Calculations on TaFeRu₂ (Fm3̄m) with r2SCAN yield a magnetic moment on the tantalum atom of -0.03 μB, a magnetic moment on the iron atom of 3.48 μB and a magnetic moment on the ruthenium atom of 0.70 μB.
Calculations on Ba2(TeO2)(TeO3) (Pm) with r2SCAN yield a calculated band gap of 0.81 eV.
With r2SCAN+U shifted to the HSE06 gap, we obtain for Mg(VO)₄(PO₄)₄ (P1) a RI at 589 nm (vibration direction 12° from a) of 2.01, a refractive index at 39° from [001] at a wavelength of 589 nm of 2.06 and a refractive index at 589 nm for light polarized at 20° to b of 2.15.
With HSE06, we obtain for La₂Ir₂Si (C2/c) a calculated band gap of 0.00 eV.
With r2SCAN, we obtain for Heusler YCu2In (Fm-3m) a Fermi-level DOS projected onto Y 4d orbitals (per eV per Y atom) of 0.66, a Fermi-level DOS projected onto Cu 3d orbitals (per eV per Cu atom) of 0.084, a Fermi-level DOS projected onto In 5s orbitals (per eV per In atom) of 0.015 and a Fermi-level DOS projected onto In 5p orbitals (per eV per In atom) of 0.32.
With r2SCAN+U, we obtain for Ag₆NiF₈ (R3̄) a cell volume per atom of 13.6 Å³/atom.
Calculations on NpCo₂GeC (Cmcm) with r2SCAN yield a cobalt electric field gradient (Vzz) of 2.64 ×10²¹ V/m², an electric field gradient asymmetry η at the cobalt nucleus of 0.46, a Co quadrupolar coupling magnitude of 26.8 MHz, a highest nuclear quadrupole resonance frequency of cobalt of 5.61 MHz, a germanium electric field gradient (Vzz) of 4.13 ×10²¹ V/m² and an electric field gradient asymmetry η at the germanium nucleus of 0.20.
With r2SCAN+rVV10, we obtain for NbPd₂Te₃ (P2₁/m) a mean interband ε″ (800–2500 nm) of 15.
Calculations on Rb₂CeSnSe₄ (P2/m) with r2SCAN+rVV10 yield an electron DOS mass mde of 23 m0, a conduction-band effective DOS at 300 K of 2.7e+21 cm⁻³, an energy offset of the second conduction band from the first of 0.00 eV, an effective mass of holes of 1.2 m0, a hole DOS mass mdh of 2.2 m0 and an effective valence band density of states (300 K) of 8.4e+19 cm⁻³.
Experimentally, Bi3TaO7 (phase not stated) has a density of 9.327 g/cm³ (from XRD lattice parameters). Calculations on Bi₃TaO₇ (C222₁) with r2SCAN yield a formation energy relative to the convex hull of 20 meV/atom, a cohesive energy of 5.05 eV/atom, a density ρ of 9.33 g cm⁻³ and a DFT+SOC formation energy of -1.760 eV/atom.
With r2SCAN, we obtain for Na₄AgTeO₆ (C2/c) a magnetisation μ0M of 0.079 T.
Calculations on MnRhS₄ (P2₁/c) with r2SCAN yield a K/μ of 1.28, a longitudinal sound velocity vL of 7.69 km/s, a vt of 4.76 km/s, a vm of 5.24 km/s, a Debye temperature (ΘD) of 645 K and a minimum lattice contribution to the thermal conductivity of 1.6 W/m·K.